crystal	symmetry	system	theory	result
CrLi2NaO4 (100) surface	I-42m, No. 121	12.5 Å slab	r2SCAN	mean distance to the nearest neighbour 1.838 Å; distance between the film's outermost nuclei 11.78 Å; shortest distance between two atoms 1.657 Å
ClSbSe	C2/m, No. 12	two-dimensional crystal, 2 layers thick	HSE06+D3	mean distance to the nearest neighbour 2.660 Å; height between the outermost atoms 9.699 Å; mean spacing of the layers 6.320 Å
CrAs2	Cmc21	(010) surface, 11.3 Å film	r2SCAN	mean distance to the nearest neighbour 2.440 Å; distance between the film's outermost nuclei 10.47 Å; shortest distance between two atoms 2.402 Å
Co2SiZn (110) surface	P4/mmm, No. 123	3.8 Å slab	r2SCAN	mean distance to the nearest neighbour 2.369 Å; distance between the film's outermost nuclei 2.019 Å; shortest distance between two atoms 2.316 Å